PBE0-D3(BJ)/SMD//B3LYP-D4 predicts that the cleavage of the Si–N bond of the silicon nitride cluster model Si(OH)$_3$-N(SiH$_3$)$_2$ by NH$_3$ in aqueous solution (explicit solvation by 3 further H2O, 1 mol dm⁻³ etchant, by an associative mechanism) (remark: this method missed its lab check; ωB97M-V's Si-N barriers are far below those from measured etch rates) has a Gibbs energy of activation at 25 °C taken as the largest increase from the reactants or any preceding minimum of 113.2 kJ mol⁻¹ and a lg(k/s⁻¹) per bond from Eyring theory at 25 °C and c(etchant) = 1 mol/L of -7.0.

B2GP-PLYP-D3(BJ)//ωB97X-D3(BJ) predicts that gaseous Mo(PF3)3⁺ (doublet, cation of: tris(trifluorophosphine)molybdenum) has an electronic energy of the quartet relative to the doublet of 0.36 eV.

r2SCAN meta-GGA gives polar orthorhombic (Pca21) ZrO2 with In on 6.25% of the cation sites and Ta on 6.25% of the cation sites (stress-free, one quasi-random Zr28In2Ta2O64 cell, uniform polarization reversal with oxygen crossing the cation planes, through Pbcm) (remark: the same calculation in r2SCAN+rVV10 missed its lab check; real films switch at far lower fields) a theoretical intrinsic coercivity from the steepest slope of the polarization-reversal path, forward of 14.7 MV/cm and an ideal coercive field from the steepest point of the switching energy profile, backward of 14.4 MV/cm.

ωB97M-V//ωB97X-D3(BJ) gives gaseous AlCpMe2 (name: (cyclopentadienyl)dimethylaluminium) (remark: not checked against measurements; the ion is at best metastable) an adiabatic electron affinity (rearranged anion) of -0.17 eV and a vertical detachment energy of the rearranged anion of 0.97 eV.